First-principles data

Task: estimate the r²SCAN result for rhombohedral strontium palladium antimonide SrPd2Sb [R-3m].
Answer: Pd–Sb nearest-neighbor distance 2.71 angstrom and Sr–Pd nearest-neighbor distance 3.08 angstrom